Simulation summary

crystal & symmetry & case & functional & remark & result \\
\hline
elementary step CH3CH2I(ad) → CH2CH2I(ad) + H(ad) on acac-modified Rh(111) (ligand density 1.9 nm⁻²) & - & 1.57 nm² cell, acac: acetylacetonate & harmonic transition-state theory on optB88-vdW//rev-vdW-DF2 & the same calculation in rev-vdW-DF2 missed its lab check on clean surfaces' barriers; any barrier to entering the layer is left out & log10 of the reaction probability per collision from the gas (300 °C, if the layer doesn't block it) -2.2 \\
bare bixbyite In2O3(111) & - & band of the Hf-Cl stretch of Cl bonded to Hf (the lower in wavenumber of 2 such; one mode per cell) at the reacting site after the step HfCl4 → HfCl3* + Cl*, 1.8 nm² cell & r²SCAN+rVV10 & the product may have lower forms & mean length of the stretching bonds 2.364 Å; Cartesian force constant between the bond's two atoms (along the bond) 11.2 eV/Å² \\
BAs (F-43m) with Mg replacing 1.56% of the B atoms (5.7×10²⁰ cm⁻³) & - & neutral dopants on a regular lattice, r2SCAN cell of the dopant-free crystal, SOC off & TASK on r²SCAN geometries & the same calculation in HSE06 missed its lab check & theoretical change in the band gap (undoped host with as many holes in jellium) 0.010 eV; optical effective mass (undoped host with as many holes in jellium) 0.292 m_e; unscreened plasma energy (undoped host with as many holes in jellium) 1.64 eV \\
amorphous HfO2 with 6.7 OH per nm² & - & C atom (in a molecule with no bond to the surface; bonded to H, C and S; one of 2 alike) of intact adsorbed thiophene, coverage 0.84 per nm² & PBEsol ΔSCF on r²SCAN+rVV10 geometries & its lab check passed, but had no case like this; one small patch, and a learned potential made the glass & core-level C 1s binding energy (from the vacuum level of the adsorbate-free surface, calibrated to one measured line) 289.62 eV \\
interstitial C near the interface of SiO2 on 4H-SiC(1-100) & - & 0.6 Å into the amorphous SiO2 from interface 2, bonded to 1 C + 1 O at charge +2, bonded to 1 C + 2 Si at charge -2 & HSE06 & one site in one model & net spin moment (charge state -2) 0.00 μB; length of the C atom's shortest bond, to C (charge state -2) 1.360 Å; intrinsic atomic orbital (IAO) charge of the C atom (charge state -2) -0.52 e \\
monoclinic ZrO2(-111) hydroxylated to 4.5 bridged OH groups/nm² & - & F atom (in C5HF6O2; bonded to C; one of 6 alike) of reacted hexafluoroacetylacetone (enol) (split into C5HF6O2 (on Zr) and H (on O)), adsorbate coverage of 0.75 per nm² & r²SCAN ΔSCF on r²SCAN+rVV10 geometries & not checked against measurements; other products may be lower & core-level F 1s binding-energy shift (relative to F bonded to C in gaseous Hhfac, a mean over 6 such atoms) -1.20 eV; initial-state part of the F 1s shift (relative to F bonded to C in gaseous Hhfac, a mean over 6 such atoms) -0.11 eV; final-state (screening) part of the F 1s shift (relative to F bonded to C in gaseous Hhfac, a mean over 6 such atoms) -1.09 eV \\
a-Si3N4 with coverages of 4.3 nm⁻² for F and 4.3 nm⁻² for NH & - & etch step (*N)2(*NH)SiF + HF(g) + NH3(g) → (*N)2SiF2···*NH2 + NH3(g) (HF adding across the Si-N back bond (to *NH), with NH3 as the proton's relay), Si site, starting neighbours F 1.59 Å, N 1.69 Å, N 1.80 Å, N 1.84 Å, 1.16 nm² surface cell & transition-state theory on r²SCAN+rVV10 & this method missed its lab check on barriers; its edge-sharing tetrahedra may be unusually reactive; one patch of a glass that a learned potential made; one site of one small amorphous model; other bonds change too; the surface is metastable, as it has a lower form & log10 of the rate constant of crossing the barrier in s⁻¹ (from the adsorbed state, 25 °C) 3.8; log10 of the rate constant of crossing the barrier in s⁻¹ (from the adsorbed state, 250 °C) 7.5; log10 of the rate constant of crossing the barrier in s⁻¹ (from the adsorbed state, 600 °C) 9.5 \\
a Si dangling bond (backed by two O and one Si) near the interface of SiO2 on Si0.75Ge0.25(110) strained to Si & - & 1.4 Å into the amorphous SiO2 from interface 1, total charge -1, reaction: Si-H → H in one of that atom's back bonds & r2SCAN & one path at one site in one model; the bonds that change differ from those named; an end point may not be fully relaxed; the same calculation in HSE06 missed its lab check & energy of the transition state relative to the neutral passivated site alone and an electron at the conduction edge of Si0.75Ge0.25 2.79 eV \\
SiGe (F-43m) with Mg replacing 3.12% of the Ge atoms (7.3×10²⁰ cm⁻³) & - & ordered alloy, neutral dopants in a periodic supercell, undoped r2SCAN lattice parameters, without SOC & HSE06 on r²SCAN geometries & not checked against measurements; its carriers are neither clearly free nor bound & shift of the conduction band edge on doping (aligned at the host's cores) 0.062 eV; spectral weight kept by the conduction band edge 97 %; share of the conduction band edge on Mg 0.4 % \\
silicon (001)-2x1 passivated with hydrogen except at the sites involved & - & reaction SnH3* + H* → SnH2* + H2(g) (elimination from an adsorbed fragment; the group's H leaves with the other site's H) at the two atoms of one dimer (Ge-SnH3 and Ge-H), computational cell spanning 2.36 nm^2 & HSE06-D3(BJ)//r²SCAN+rVV10 with a ωB97M-V cluster correction & not checked against measurements; the path ends above the lowest product, and the step's own rise may be far lower; the path's product lies well above the lowest & overall barrier (largest rise from any state to a later one, desorption included) 1.90 eV \\
HfZrO4 & #7 & N-Ga pair (N_{O}–Ga_{Hf}), polar orthorhombic phase, Hf and Zr in alternate (001) planes, charge +1, at a 3-fold site of O, C1 symmetry, local vibrational mode: the only one, mainly a stretch of O-N & RPBE at r²SCAN's lattice & its lab check passed, but had no case like this & harmonic wavenumber 981 cm-1 \\
amorphous indium gallium oxide with an atomic In:Ga ratio of 1:5 & - & O atom (bonded to 2 In and 1 Ga; 3.29 Å from the defect) at interstitial H (charge +1; as a hydroxyl; nearest metals Ga at 2.3 Å, In at 2.4 Å, Ga at 2.5 Å, In at 2.7 Å and Ga at 2.8 Å) & LAK on r²SCAN geometries & such values missed their lab check; a learned potential made the glass & quadrupole coupling C_Q of ¹⁷O 4.41 MHz \\
cubic GaSb & #216 & knocked-on gallium atom, PKA coordinated by 4 Sb, 144-atom supercell, 0 K, recoil direction [-1 -0.72 0.65], 11° from the direction to a bonded neighbor, impact parameter 0.5 Å with the Sb atom 2.6 Å ahead & r²SCAN molecular dynamics & not checked against measurements & energy stored in the relaxed damage (after a recoil of 15.7 eV) 5.91 eV; energy stored in the relaxed damage (after a recoil of 17.2 eV) 5.91 eV \\
bare Ta(110) & - & reaction Cl* + SiMe3* → SiMe3Cl (ligand's removal by a reducing agent's fragment; following SiMe3Cl → SiMe3* + Cl*; the grafted Si is bonded to three Ta of the surface), 1.23 nm² cell & rev-vdW-DF2//r²SCAN+rVV10 & not checked against measurements & activation barrier 1.98 eV; overall barrier (largest rise from any state to a later one, desorption included) 2.49 eV \\
Li/Nb co-doped rocksalt GaN with 4.17% Li and 4.17% Nb on the cation sites & - & no applied stress, one SQS realization with cell contents Ga44Li2Nb2N48 & r2SCAN & the same calculation in r2SCAN+rVV10 missed its lab check & energy relative to the wurtzite phase 794.6 meV per formula unit \\
low-quartz SiO2(0001), bare, siloxane-terminated & - & surface O atom (bonded to 2 Si, and to Hf of the adsorbate; level with the adsorbate-free surface's top heavy atom; one of 2 alike) beside the adsorbed product of the step HfCl4 → HfCl3* + Cl*, adsorbate coverage of 0.70 per nm² & r²SCAN ΔSCF on r²SCAN+rVV10 geometries & its lab check passed, but had no case like this; the product may have lower forms & core-level O 1s binding energy (from the vacuum level of the adsorbate-free surface, calibrated to one measured line) 538.99 eV; core-level O 1s binding-energy shift (relative to the substrate's own line) 0.68 eV; initial-state part of the O 1s shift (relative to the substrate's own line) 0.75 eV; final-state (screening) part of the O 1s shift (relative to the substrate's own line) -0.07 eV \\
amorphous 2:1:1 indium-gallium-zinc oxide & - & In atom (with a share of the trapped electrons; neighbours O at 2.19, 2.22, 2.23 and 2.27 Å; H at 2.06 Å; nearest metal In at 2.79 Å; 1.83 Å from the defect) at an O vacancy holding one H (charge -1; as H on metal; the missing O was bonded to 3 In and 1 Zn; nearest metals In at 1.8 Å, In at 2.1 Å, Zn at 2.2 Å, In at 2.3 Å and Ga at 3.2 Å) & r2SCAN & a learned potential made the glass; it may ionize in a larger cell; metals trap two of the electrons, and in HSE06 such forms are almost never as stable as charge +1 & gain of s electrons in the atom's sphere (relative to the same atom without the defect) 0.12 \\
second transition state of F⁻ attack on the HfO2 model cluster HfF3-OHf(OH)3 in aqueous solution (Hf–O cleavage pathway) & - & 3 further explicit waters, etchant at 1 mol/L, a path on which the metal first binds the new group; at this point: Hf-O breaks & ωB97M-V/SMD//B3LYP-D4 & - & Hf-O Wiberg bond order (bond to the leaving group) 0.06; intrinsic atomic orbital charge on the central Hf 1.95 e; intrinsic atomic orbital charge on the leaving O -0.90 e \\
Si on Cu's site in amorphous Cu50Zr50 & - & mean over sites & r2SCAN & not checked against measurements; a learned potential made the glass; only 1 site gave a value; sites were chosen for an easy hop of the host's atom & binding energy to a neighbouring Cu vacancy (positive if they attract) -0.08 eV; barrier to hop into a neighbouring Cu vacancy 0.14 eV \\
H2O/Mo(110) with 1.7 preadsorbed C6H5C2H5 per nm² & - & 1.75 nm² cell, PhEt: ethylbenzene & RPBE//rev-vdW-DF2 & the same calculation in rev-vdW-DF2 missed its lab check on clean surfaces; the search may have missed a lower arrangement of the layer & adsorption energy (negative if bound) -0.11 eV \\
ZnTe (F-43m) with Al replacing 1.56% of the Zn atoms (2.8×10²⁰ cm⁻³) & - & ordered doping with neutral centers, lattice parameters constrained to undoped r2SCAN+rVV10 values, excluding spin-orbit coupling & LAK on r²SCAN geometries & not checked against measurements & Fermi level above the conduction band edge (undoped host with as many electrons in rigid bands) 0.395 eV; density of states at the Fermi level (undoped host with as many electrons in rigid bands) 2.6e+21 per eV per cm³ \\
Si(100)-2×1 surface saturated with H–Si–Si–OH dimers, all oriented the same way within a row & - & C atom (in a molecule with no bond to the surface; bonded to 3 F and C) of intact adsorbed CF3COOH, adsorbate coverage of 0.85 per nm² & r²SCAN+rVV10 & the surface is metastable, as it has a lower form; at best metastable, as a reacted form is lower & shortest bond length C-F 1.33 Å; longest bond length C-F 1.35 Å; bond length C-C 1.55 Å; height above the adsorbate-free surface's top heavy atom 2.3 Å \\
α-Al2O3 & #167 & Zn-Mg pair (Zn_{Al}–Mg_{Al}), charge 0, spin 1, about C1 symmetry, nucleus: Al with 6 O at 1.83 to 2.01 Å, 1.84 Å from the atom with the most spin & DD-PBE0 on HSE06 geometries & - & quadrupole coupling eQVzz/h of ²⁷Al 2.66 MHz; net spin on the atom (in its Voronoi cell) -0.008 electrons \\
AlH3(N(CH3)3)* on Al-terminated NiAl(100) & - & - & detailed balance with unit sticking on r²SCAN+rVV10//rev-vdW-DF2 & the same calculation in rev-vdW-DF2 missed its lab check on binding energies & log10 of the desorption rate constant in s⁻¹ (200 °C) -15.0; log10 of the desorption rate constant in s⁻¹ (300 °C) -9.3; log10 of the desorption rate constant in s⁻¹ (400 °C) -5.3 \\
reaction Ru(PhEt)(chd)* → Ru(cyclo[CH2CHCHCHCHCH])(PhEt)* + H* on Ru(0001) & - & PhEt: ethylbenzene, chd: 1,3-cyclohexadiene & harmonic transition-state theory on r²SCAN+rVV10//rev-vdW-DF2 & the same calculation in rev-vdW-DF2 missed its lab check on barriers; an adsorbate's ring lies on the surface, and has nearly left its metal & log10 of the backward rate constant in s⁻¹ (300 °C, per site at unit coverages) -20.9 \\
amorphous 1:3:6 indium-gallium-zinc oxide & - & O atom (bonded to 2 In and 2 Zn; 3.69 Å from the defect) at interstitial H (charge -1; as H on metal; nearest metals Zn at 1.6 Å, Zn at 1.7 Å, Zn at 2.9 Å, Zn at 3.1 Å and Zn at 3.2 Å) & r2SCAN & such values missed their lab check; a learned potential made the glass; usually not the lowest form at this charge; includes a lasting rearrangement of the glass & quadrupole coupling C_Q of ¹⁷O -1.87 MHz; field-gradient asymmetry η 0.24 \\
Ru transport along the coincidence interface of Rh(111) with β-Si3N4(0001) & - & near-coincidence 25:3 cell, rotated through 30°, Si3N4 layer under 2% and 2% in-plane strain & RPBE & the same calculation in r2SCAN missed its lab check; an idealized interface & activation energy including any defect formation (along [-101]) 2.89 eV; activation energy including any defect formation (along [1-21]) 2.89 eV \\
amorphous 1:4:1 indium-gallium-zinc oxide & - & Zn atom (bonded to 5 O; 2.56 Å from the defect) at an O vacancy holding two H (charge +2; as one H on metal and a hydroxyl; the missing O was bonded to 3 Ga and 1 Zn; nearest metals Ga at 1.8 Å, Ga at 2.0 Å, Ga at 2.4 Å, Zn at 2.7 Å and Ga at 3.5 Å) & HSE06 on r²SCAN geometries & such values missed their lab check; a learned potential made the glass; the sign means little, as η is near 1 & quadrupole coupling C_Q of ⁶⁷Zn -20.5 MHz \\
an O vacancy near the interface of orthorhombic Hf0.5Zr0.5O2(100) on amorphous Al2O3 & - & 3.9 Å into the amorphous Al2O3 from interface 2, at a site bonded to 3 Al & HSE06 & one site in one model & net spin moment (charge state 0) 0.00 μB; shortest distance across the vacancy, Al-Al (charge state 0) 2.69 Å \\
zinc-blende InP & #216 & vacancy-Se pair (V_{P}–Se_{P}), charge +1, spin 1/2, about C1 symmetry, nucleus: P with 4 In at 2.54 to 2.57 Å, 6.46 Å from the atom with the most spin & HSE06 & this charge is never the stable one; the isotropic part lacks core polarization & principal ³¹P hyperfine value (smallest in size) 119 MHz; principal ³¹P hyperfine value (middle in size) 121 MHz; principal ³¹P hyperfine value (largest in size) 175 MHz \\
bare Ti(0001) & - & O atom (in C3H7O; bonded to C, and to 3 Ti of the surface) of reacted iPrOH (split into C3H7O (on Ti) and H (on Ti)), coverage 0.84 per nm² & PBEsol ΔSCF on r²SCAN+rVV10 geometries & not checked against measurements; other products may be lower & core-level O 1s binding-energy shift (relative to O bonded to H and C in gaseous iPrOH, after adding the adsorbate-free surface's work function) -1.72 eV \\
bilayer of α-In2Se3-type Al2Te3 (fourfold side up) on α-In2Se3-type Al2Te3 (fourfold side down) in AbBcA AcBbA stacking & - & site letters run upward through the stack, cations lowercase and anions uppercase & optB86b-vdW & not checked against measurements; sensitive to the choice of valence shells & energy relative to AbBcA BaCcB stacking 99.03 meV per unit cell; interlayer spacing between the facing atomic planes 4.161 Å \\